{"compound": "InLiBr2I2", "space_group": "P2/m", "system": "Sn(In) center, 1 of 4 replaced", "method": "PBE+D3(BJ)", "ΔE_sub [eV]": 0.6}
{"compound": "Ba2SnTiO6", "space_group": "Fm-3m", "system": "Ta substituting for Sn, 1 in 4", "method": "r²SCAN", "ΔE_sub [eV]": -3.7}